Computed values

crystal, case, method, remark, result
α-quartz SiO₂, "aluminum–copper complex (Al(Si)–Cuᵢ), charge -1, spin 1/2, about C2 symmetry, nucleus: O with 2 Si at 1.59 to 1.65 Å, 3.54 Å from the atom with the most spin, mean of 2 alike", PBEsol on HSE06 geometries, this charge is never the stable one, "¹⁷O A_iso -11.8 MHz; oxygen-17 anisotropic hyperfine constant b, defined by A∥ = a + 2b -1.72 MHz; ¹⁷O CQ -5.22 MHz; net unpaired spin inside the atomic Voronoi polyhedron 0.013 electrons"
4H-SiC, "carbon vacancy (V(C)), 4H polytype, charge +1, spin 1/2, on the quasi-cubic site of C, about Cs symmetry, nucleus: Si with 3 C at 1.86 to 1.90 Å, 3.24 Å from the atom with the most spin, mean of 2 alike", DD-PBE0 on HSE06 geometries, the isotropic part lacks core polarization, isotropic HFCC of ²⁹Si -118 MHz; axial component b of the ²⁹Si hyperfine tensor (A∥ = a + 2b) -15.5 MHz